Crystal, Symmetry, System, Method, Static ε_r, expt.
cubic HfK2TeO6, "Fm-3m, no. 225", uniaxial strain ∥ [001]: +1.2%, r2SCAN+D3(BJ), 16.1, -
27R-SiC, "R3m, no. 160", "uniaxial [0001] strain of +2%, laterally clamped", r2SCAN meta-GGA, 10.1, "unstrained SiC (α, P63mc): static permittivity 9.7 (static (0 Hz))"
In2Al5P3As4, R3m, -1.5% uniaxial strain along [0001], r2SCAN meta-GGA, 10.7, -
Cs2TeCl4I2, I4/m, -, r2SCAN meta-GGA, 8.5, -
tetragonal rubidium strontium tin sulfide (Rb2SrSnS4), "I-42m, no. 121", in the unit cell of K2SrSnS4, DFT (PBEsol), 8.6, -
tetragonal K2Cs2OAt2, "I4/mmm, no. 139", -, r2SCAN+D3(BJ), 6.5, -
AgCuSc2Se4, I-42m, +0.75% uniaxial strain along [001], r2SCAN meta-GGA, 9.9, -
cubic AlAs, -, -, PBEsol+D4, 11.4, static permittivity 10.06 (300 K)
tetragonal lithium tantalum nitride (LiTaN2), "I-42d, no. 122", -, DFT (PBEsol), 11.2, -
ZrO2, C2/m, on the lattice of SnO2, r2SCAN meta-GGA, 14.2, unstrained ZrO2 (phase not stated): static permittivity 25
MgY2SiO6, R-3, -, DFT (PBEsol), 28.6, -
monoclinic lead tantalum oxide (PbTa2O6), "C2/m, no. 12", -, r2SCAN meta-GGA, 26.9, "PbTa2O6 (orthorhombic): static permittivity 300 (ceramic, 298 K, small-signal, approximate)"